crystal & space group & system & functional & remark & result & lab value \\
\hline
Hf2ZrTi2S10 & P3m1 & Fe substituting for Ti (site 1 of 2), 1 in 6 & HSE06 hybrid DFT & doubtful: the run may have ended in a false, metastable or unconverged electronic or spin state & calculated width of the largest electronic gap close to E$_{F}$ 0.263 eV; calculated energy of the lowest unoccupied state relative to the highest occupied state 0.263 eV; net spin magnetisation per cell 2 Bohr magnetons; largest single-site spin moment (m$_{max}$) 2.880 Bohr magnetons & - \\
ordered Ba$_{2}$AsCl$_{0.5}$I$_{0.5}$ & P2/m, #10 & substitutional Se on the Cl site, 1 of 4 replaced & GW (G0W0 from r²SCAN) & - & calculated width of the largest electronic gap close to E$_{F}$ 0.945 eV & - \\
alpha-V2O5 & Pmmn & As substituting for O (1-fold site), 1 in 20 & r2SCAN meta-GGA & - & calculated width of the largest electronic gap close to E$_{F}$ 1.358 eV; calculated energy of the lowest unoccupied state relative to the highest occupied state 0.000 eV & undoped V2O5 (Pmmn): band gap 2.17 eV \\
YInAl$_{4}$N$_{6}$ & Cm, #8 & substitutional Sc on the Al site (site 1 of 2), 1 of 12 replaced & DD-RSH-CAM+SOC & - & calculated width of the largest electronic gap close to E$_{F}$ 4.052 eV; calculated energy of the lowest unoccupied state relative to the highest occupied state 4.052 eV & - \\
K$_{2}$CuBr$_{3}$ & Pnma, #62 & neutral vacant Br site (site 1 of 3), 48 atoms per supercell & HSE06 hybrid DFT & - & calculated width of the largest electronic gap close to E$_{F}$ 2.066 eV; calculated energy of the lowest unoccupied state relative to the highest occupied state 0.952 eV; net spin magnetisation per cell 1 Bohr magnetons; largest single-site spin moment (m$_{max}$) 0.173 Bohr magnetons & - \\
ordered Sc$_{0.25}$In$_{0.25}$Al$_{0.5}$N & Pmm2, #25 & - & HSE06 hybrid DFT & - & calculated width of the largest electronic gap close to E$_{F}$ 2.883 eV; calculated energy of the lowest unoccupied state relative to the highest occupied state 2.883 eV & - \\
Bi2Al4O9 & Pbam & Co substituting for Al (6-fold site), 1 in 8 & DD-r²SCANH+SOC & - & calculated width of the largest electronic gap close to E$_{F}$ 4.899 eV; calculated energy of the lowest unoccupied state relative to the highest occupied state 4.899 eV & - \\
Ga$_{2}$S$_{3}$ & I4$_{1}$md, #109 & substitutional Ge on the Ga site, 6.25% Ge substitution & DFT (PBEsol) & - & calculated width of the largest electronic gap close to E$_{F}$ 1.273 eV; calculated energy of the lowest unoccupied state relative to the highest occupied state 0.193 eV & undoped Ga2S3 (Cc): band gap 2.8 eV \\
RbNiInCl6 & P312 & neutral indium self-interstitial, supercell of 27 atoms & DFT-LDA & - & calculated width of the largest electronic gap close to E$_{F}$ 0.891 eV; calculated energy of the lowest unoccupied state relative to the highest occupied state 0.000 eV & - \\
Cd2SnO4 & Pbam & - & optB88-vdW & - & calculated width of the largest electronic gap close to E$_{F}$ 0.572 eV; calculated energy of the lowest unoccupied state relative to the highest occupied state 0.572 eV & - \\
La2NiGeO6 & C2/m & Al substituting for Ge, 1 in 4 & r²SCANh & not the ground state & calculated width of the largest electronic gap close to E$_{F}$ 2.865 eV; calculated energy of the lowest unoccupied state relative to the highest occupied state 0.000 eV; net spin magnetisation per cell 7 Bohr magnetons; largest single-site spin moment (m$_{max}$) 1.657 Bohr magnetons & - \\
Pb$_{4}$SnSe$_{5}$ & C2/m, #12 & - & HSE06 hybrid DFT & - & calculated width of the largest electronic gap close to E$_{F}$ 0.550 eV; calculated energy of the lowest unoccupied state relative to the highest occupied state 0.550 eV & - \\
Pb$_{3}$SnO$_{6}$ & R-3, #148 & substitutional As on the Sn site, 1 of 4 replaced & HSE06 hybrid DFT & - & calculated width of the largest electronic gap close to E$_{F}$ 1.143 eV; calculated energy of the lowest unoccupied state relative to the highest occupied state 0.000 eV & - \\
WO$_{3}$ & Pbcn, #60 & substitutional Fe on the W site, 1 of 8 replaced & HSE06 hybrid DFT & doubtful: the cell isn't fully relaxed & calculated width of the largest electronic gap close to E$_{F}$ 2.229 eV; calculated energy of the lowest unoccupied state relative to the highest occupied state 2.229 eV; net spin magnetisation per cell 2 Bohr magnetons; largest single-site spin moment (m$_{max}$) 1.917 Bohr magnetons & undoped WO3 (phase not stated): band gap 2.8 eV (orthorhombic) \\
wurtzite InN & P63mc & - & HSE06 hybrid DFT & - & calculated width of the largest electronic gap close to E$_{F}$ 0.756 eV; calculated energy of the lowest unoccupied state relative to the highest occupied state 0.756 eV & band gap 0.7 eV (300 K, direct) \\
reidite (ZrSiO4) & I41/a & Se substituting for Si, 1 in 4 & HSE06 hybrid DFT & - & calculated width of the largest electronic gap close to E$_{F}$ 4.280 eV; calculated energy of the lowest unoccupied state relative to the highest occupied state 4.280 eV & undoped ZrSiO4 (phase not stated): band gap 6.5 eV (approximate) \\